Calculated properties

Q: What does r²SCAN molecular dynamics give for the recoil ejection of Si(NH2) from the surface of restructured model of amorphous Si$_3$N$_4$ containing NH$_2$ and NH (outward-normal kick to Si(NH$_2$) (3× Si-N surface bonds, Si at −2.25 Å relative to the highest atom), 1.16 nm² cell area, 0 K, one trajectory, 15.18 eV recoil, fragment comprising the kicked atoms and ligands that remained bound to them, less any that dissociated) (remark: a learned potential made the glass)?
A: The force pulling the departing fragment back (at 132.42 fs) is 3.51 eV/Å and the force pulling the departing fragment back (at 186.79 fs) is 0.66 eV/Å.